DFT results

r2SCAN predicts that ZnRh₄Hf₃ in R-3m, rhombohedral has an unscreened intraband plasma energy of 4.60 eV, a lowest plasmon excitation energy of 12.57 eV, an opaque-surface solar absorptance α_sol of 49 %, a visible light transmittance of a 10 nm film of 39 %, an energy width ΔE of the hyperbolic window of 0.00 eV and an average imaginary part of the interband relative permittivity (800–2500 nm) of 20.